Simulation summary

Compound & Space group & System & Functional & Remark & Result \\
\hline
hydroxylated m-ZrO$_{2}$(-111) with 4.5 bridging OH/nm² & - & acetylacetone (enol) adsorbed, slab cell with a surface area of 1.33 nm² & r2SCAN+rVV10 & - & nearest-neighbour distance from the molecule's O to surface Zr 2.39 Å; nearest-neighbour distance from the molecule's H to surface O 2.17 Å; net Bader charge of the adsorbed molecule 0.01 e \\
pristine p(2×2)-reconstructed Si(100) with buckled dimers & - & Ge atom (in GeH3; bonded to 3 H, and to Si of the surface) of reacted GeH4 (split into GeH3 (on Si) and H (on Si)), coverage = 0.85/nm2 & r2SCAN ΔSCF on r2SCAN+rVV10 geometries & its lab check passed, but had no case like this; a 3p hole stands in for the 3d one; other products may be lower & Ge 3d5/2 XPS binding energy referred to the vacuum level of the surface before adsorption and calibrated to a single measured peak 35.08 eV \\
SiHN(C(CH$_{3}$)(NCH(CH$_{3}$)$_{2}$))(CH(CH$_{3}$)$_{2}$) adsorbate on the (0001) face of cobalt & - & - & rev-vdW-DF2 & this method missed its lab check & formation energy referenced to gas-phase CH$_{4}$, NH$_{3}$, SiH$_{4}$ and H$_{2}$ 4.48 eV \\
amorphous InGaZnO$_{4}$ & - & Zn atom (neighbours O at 1.85, 1.93, 2.00 and 2.11 Å; nearest metal Ga at 2.74 Å; 2.32 Å from the defect) at interstitial H (charge +1; as a hydroxyl; nearest metals Zn at 2.3 Å, In at 2.5 Å, In at 2.6 Å, Ga at 2.8 Å and Zn at 3.0 Å) & LAK ΔSCF on r2SCAN geometries & not checked against measurements; a learned potential made the glass; without the cell's charged background, about 0.2 eV higher per unit of positive charge & Zn 2p chemical shift in binding energy, referenced to the average of all Zn sites in the defect-free film 0.13 eV \\
NH$_{2}$/NH-terminated amorphous Si$_{3}$N$_{4}$ (4.3 NH$_{2}$/nm², 4.3 NH/nm²) & - & reaction N-H* + HfCl4 → N-HfCl3* + HCl at a full inhibitor layer of butyltrihydroxysilane (bound by Si(nBu)(OH)3 + NH2* → SiC4H11O3* + NH3; 3.4 per nm²), cell footprint 1.16 nm², gas pressure set to 10 Pa & transition-state theory on r2SCAN+rVV10 & not checked against measurements; an unconfirmed saddle; its edge-sharing tetrahedra may be unusually reactive; one patch of a glass that a learned potential made; the separated products may be too high; the slab has a lower form; with estimated vibrations & log10(r$_{net}$ / s⁻¹) per site at 150 °C, competing reactions neglected -16.2; log10(r$_{net}$ / s⁻¹) per site at 250 °C, competing reactions neglected -13.5; log10(r$_{net}$ / s⁻¹) per site at 350 °C, competing reactions neglected -11.6 \\
W & Im-3m & Pt on W's site at the 1/2⟨111⟩ edge dislocation, Burgers vector 1/2⟨111⟩, line along ⟨112⟩, glide plane (110), one defect per 7.7 Å of line & RPBE on PBEsol geometries & the same calculation in r2SCAN missed its lab check & dislocation binding energy E$_{b}$ (E$_{b}$ > 0 means attraction) 1.42 eV \\
H-covered, 2×1-reconstructed Si$_{0.5}$Ge$_{0.5}$(001) surface & - & reaction H* + H* → H2(g) (recombinative desorption) at the two atoms of one dimer (Si-H and Si-H), lateral cell area of 2.46 nm² & transition-state theory on rev-vdW-DF2//r2SCAN+rVV10 & r2SCAN+rVV10 missed its lab check on barriers; one random arrangement of the alloy & decadic logarithm of the kinetic constant for passing over the barrier, k in s⁻¹, at 400 °C -4.5; decadic logarithm of the kinetic constant for passing over the barrier, k in s⁻¹, at 600 °C -0.4; decadic logarithm of the kinetic constant for passing over the barrier, k in s⁻¹, at 800 °C 2.2; decadic logarithm of the kinetic constant for passing over the barrier, k in s⁻¹, at 1000 °C 4.0 \\
ordered In$_{0.125}$Al$_{0.875}$N & Cm, no. 8 & Ti at an interstitial site, ordered compound, μ$_{i}$ set to the pure elements & r2SCAN with HSE06 band edges & a lower state may be missing; an unsure finite-size correction; not checked against measurements & formation energy (E$_{F}$ = E$_{g}$/2) 3.51 eV; equilibrium charge state for a mid-gap Fermi level 3 e \\
amorphous InGaO_x (In/Ga = 3/1) & - & O atom (bonded to 2 In and 2 Ga; 3.33 Å from the defect) at an O vacancy (charge 0; the missing O was bonded to 3 In and 1 Ga; nearest metals Ga at 1.5 Å, In at 1.8 Å, In at 2.4 Å, In at 3.3 Å and Ga at 3.3 Å) & DFT (r2SCAN) & not checked against measurements; a learned potential made the glass; with the core hole its sign may differ & initial-state O 1s core-level shift (CLS) from the mean O binding energy in the defect-free film 0.46 eV; O 1s binding energy shift in the initial-state approximation, relative to the same atom without the defect -0.26 eV \\
methylated amorphous SiO$_{2}$ with 2.8 Si-CH$_{3}$/nm² and 1.4 OH/nm² (model of SiOCH) & - & reaction [C2H3O2]* + Ru(PhEt)(Et-chd) → [C2H3O2]Ru(PhEt)* + Et-chd (Ru(PhEt)(Et-chd) = (1-ethyl-1,4-cyclohexadiene)(ethylbenzene)ruthenium) at a full inhibitor layer of acetic acid (bound by AcOH + OH* → C2H3O2* + H2O; 0.7 per nm²), cell footprint 1.45 nm², gas pressure set to 10 Pa & transition-state theory on rev-vdW-DF2//r2SCAN+rVV10 & not checked against measurements; crowded by its periodic images; no saddle was found; one patch of a glass that a learned potential made; the products lie above the transition state; the slab may have a lower form; with estimated vibrations & log10(r$_{net}$ / s⁻¹) per site at 150 °C, competing reactions neglected -34.5; log10(r$_{net}$ / s⁻¹) per site at 250 °C, competing reactions neglected -27.9; log10(r$_{net}$ / s⁻¹) per site at 350 °C, competing reactions neglected -23.4 \\
NH$_{3}$ attack on a Si(OH)$_{2}$F-OSi(OH)$_{3}$ cluster representing SiO$_{2}$ with Si–O bond rupture in aqueous medium & - & microsolvated by 3 extra waters, 1 mol/L etchant, associative route & r2SCAN-D4/SMD//B3LYP-D4 & this method missed its lab check & Gibbs free energy barrier at 25 °C (largest rise from the reactants or any preceding minimum) 86.9 kJ mol⁻¹; log10 of the Eyring rate constant per bond (s⁻¹) at 25 °C and 1 M etchant -2.4 \\
Al(dmap)I2 adsorbed on Al-terminated θ-CuAl2(001) & - & dmap: 1-dimethylamino-2-propoxide & optB88-vdW//rev-vdW-DF2 & the same calculation in rev-vdW-DF2 missed its lab check; some starts fell apart, so it may be short-lived & binding energy to the surface (negative if bound) -2.27 eV; formation energy (against Al(s), CH4(g), H2O(g), NH3(g), HI(g) and H2(g)) -1.82 eV \\
monoclinic hafnium(IV) oxide & P2$_{1}$/c, no. 14 & Si dopant on an O site, 4e Wyckoff site, 3 Hf + 1 O neighbours, mean distance 2.19 Å, most favourable growth conditions, Δμ_Si = 0 eV and Δμ_O = -4.85 eV relative to the elemental phases & r2SCAN with HSE06 band edges & an unsure finite-size correction; not checked against measurements & formation energy in the +6 charge state with the Fermi level at the valence band maximum -14.34 eV; formation energy in the +5 charge state with the Fermi level at the valence band maximum -11.01 eV; formation energy in the +4 charge state with the Fermi level at the valence band maximum -9.32 eV; formation energy (E$_{F}$ = E$_{g}$/2) 2.05 eV \\
the reactant complex of the gas-phase ligand exchange WF6 + AlCl3 → WClF5 + AlCl2F & - & singlet & ωB97X-D3(BJ) & - & entropy difference ΔS vs. free reactants (298 K, 1 bar) -136.4 J/(mol K); sum of Hirshfeld charges on the atoms of the first reactant 0.28 e \\
gaseous WOS & - & name: oxosulfidotungsten & binary-encounter-Bethe (BEB) theory on Hartree-Fock orbitals with an ωB97M-V threshold & not checked against measurements; Hartree-Fock's electronic state may differ from DFT's; a ground state's spin is unsure; spin-contaminated & total electron-impact ionization cross section Q$_{ion}$(70 eV) 10.0 Å²; total electron-impact ionization cross section Q$_{ion}$(100 eV) 9.58 Å²; total electron-impact ionization cross section Q$_{ion}$(200 eV) 7.51 Å²; total electron-impact ionization cross section Q$_{ion}$(500 eV) 4.40 Å²; total electron-impact ionization cross section Q$_{ion}$(1000 eV) 2.66 Å² \\
a-InGaZnO (In:Ga:Zn = 2:1:1) & - & O atom (bonded to 2 In and 1 Ga; to 2 In and 2 Ga without the defect; 3.31 Å from the defect) at an O vacancy holding one H (charge -1; as H on metal; the missing O was bonded to 1 In, 1 Ga and 1 Zn; nearest metals Zn at 1.9 Å, In at 2.2 Å, Ga at 2.4 Å, Ga at 3.0 Å and Ga at 3.4 Å) & LAK on r2SCAN geometries & such values missed their lab check; a learned potential made the glass; metals trap two of the electrons, and in HSE06 such forms are almost never as stable as charge +1; includes a lasting rearrangement of the glass & C_Q(¹⁷O) 3.76 MHz \\
H$_{2}$O/Rh(111), clean surface & - & intact molecule, surface coverage 1.01 nm^-2 & r2SCAN+rVV10 & - & minimum O-Rh distance between adsorbate O and surface Rh 2.24 Å; largest adsorption-induced change in O-H bond length 0.009 Å \\
the gas-phase ligand exchange WH2Cp2 + AlCl3 → WHCp2Cl + AlHCl2 & - & - & ωB97M-V//ωB97X-D3(BJ) & not checked against measurements & H(products) − H(reactants) at 298 K 78.3 kJ mol⁻¹; Gibbs free energy of reaction at 100 °C and 1 bar 75.1 kJ mol⁻¹; Gibbs free energy of reaction at 200 °C and 1 bar 74.2 kJ mol⁻¹; Gibbs free energy of reaction at 300 °C and 1 bar 73.4 kJ mol⁻¹; Gibbs free energy of reaction at 400 °C and 1 bar 72.5 kJ mol⁻¹ \\
h-ZrRuP & P-62m & r2SCAN structure & DFT (r2SCAN) & - & product of bulk resistivity and electron mean free path for current along a, with constant mean free path 32.4 ×10⁻¹⁶ Ω m²; ρλ along the c axis at constant λ 7.64 ×10⁻¹⁶ Ω m²; ratio λ/⟨σ⟩ of mean free path to direction-averaged conductivity (constant λ) 15.6 ×10⁻¹⁶ Ω m² \\
the gas-phase dissociative ionization e⁻ + BCl3(AsH3) → BCl3 + AsH3⁺ + 2 e⁻ & - & - & B2GP-PLYP-D3(BJ)//ωB97X-D3(BJ) & not checked against measurements & 0 K thermochemical threshold energy 9.65 eV \\
hydrogenated amorphous silicon-carbon alloy (a-SiC:H) with 42 at.% H (model composition Si$_{40}$C$_{44}$H$_{60}$) & - & one Ar atom, bottleneck in one amorphous cell, ringed by 9 Si and 9 C atoms, centred 1.56 Å from the closest atom of the unperturbed matrix, shortest contact d(Ar–H) = 2.09 Å, at the TS & r2SCAN+rVV10 & the glass is a bond-switching model & maximum guest harmonic frequency in the frozen-host approximation 270 cm-1; guest harm. vib. freq. (2nd highest, glass fixed) 150 cm-1 \\
silicon-rich hydrogenated amorphous silicon nitride (SiN:H) with 13% H (modelled as Si52N56H16) & - & reaction Si-H + HF → Si-F + H2 of one molecule with one Si-H bond, at one 1.47 Å bond picked for a low transition state, with the attacked Si bonded to 1 H and 3 N, and the leaving H to 1 Si & r2SCAN+rVV10 & the glass is a bond-switching model & ΔZPE of the pre-reaction complex (vs. free molecule + bare glass) 0.08 eV; ΔZPE of reaction (free gas + empty glass → reacted glass + gas-phase by-product) -0.14 eV \\
cubic yttrium sesquioxide & Ia-3, no. 206 & Cl dopant on an O site, most stable configuration of each charge state & hybrid DFT (HSE06) & not checked against measurements & defect relaxation volume in charge state +1 at E$_{F}$ = E$_{VBM}$ 11.9 Å^3; relaxation volume in charge state +1 with the Fermi level at the conduction band minimum 16.5 Å^3; biaxial strain coefficient of the defect formation energy ((001) plane, tensile positive), lowest value over all orientations, charge state +1, Fermi energy at the valence-band edge -137 meV/%; largest (most positive) strain derivative of the formation energy among defect orientations, (001) biaxial tension, charge state +1, Fermi level at the valence band maximum -76 meV/%; minimum ∂E$_{form}$/∂ε over orientations, uniaxial tension along [110] with lateral relaxation, charge state +1, Fermi level at E$_{v}$ -109 meV/%; formation energy change per unit tensile strain under [110] uniaxial stress, highest value over orientations, q = +1, E$_{F}$ at the valence band maximum 9 meV/% \\
the gas-phase reaction AlMe2(OAc) → AlMe2 + OAc & - & - & a collision-limit estimate on r2SCAN-D4//PBE0-D3(BJ) & not checked against measurements & upper bound on log10(k∞/s⁻¹) at 200 °C -40.4; upper bound on log10(k∞/s⁻¹) at 300 °C -30.0; upper bound on log10(k∞/s⁻¹) at 400 °C -22.6 \\